First-principles data

At the HSE06 ΔSCF on r2SCAN+rVV10 geometries level, a C atom (in C3H10HfNO2; bonded to 3 H and N) of the adsorbed product of the step O-Hf(NEtMe)2(OH)* + H2O → O-Hf(NEtMe)(OH)2* + HNEtMe (earlier: Hf(NEtMe)4 binds at O-H and loses NEtMe as HNEtMe, then H2O replaces the grafted group's NEtMe with OH, releasing HNEtMe) on α-cristobalite SiO$_2$(101) with 4.9 Q³ silanols/nm² (coverage 0.61 per nm²) (remark: not checked against measurements; the product may have lower forms) shows a core-level C 1s binding-energy shift relative to C bonded to 3 H and N in gaseous Hf(NEtMe)4, a mean over 4 such atoms of 0.46 eV.